DFT results

Q: What does DFT-r2SCAN give for Zn on the Ga site next to interstitial Li (Zn_Ga–Li_i) in ZB gallium arsenide (charge 0, C2v symmetry, local vibrational mode: the highest of 3)?
A: The harmonic isotope shift for ⁷Li → ⁶Li substitution at the defect Li site is 28.6 1/cm.

Q: What does DFT-r2SCAN give for B on the Ga site next to Ca on the Ga site (BGa–CaGa) in hexagonal gallium nitride (charge -1, Cs symmetry, local vibrational mode: the 4th highest of 8 found about its light atoms, mostly of atoms other than the defect's B) (remark: the structure may be metastable in r2SCAN; may lie within the host's longitudinal optical band)?
A: The Δω_harm (¹⁴N → ¹⁵N at an N site 1.46 Å from the defect B) is -6.1 1/cm.

Q: What does DFT-r2SCAN give for Si on La's site next to interstitial H in hexagonal La2O3 [P-3m1] (charge -2, C1 symmetry, local vibrational mode: the highest of 5) (remark: the structure may be metastable in r2SCAN)?
A: The change in harmonic wavenumber upon deuteration at the defect's H site is -307.8 1/cm and the harmonic H/D frequency ratio with the defect's H replaced by D is 1.390.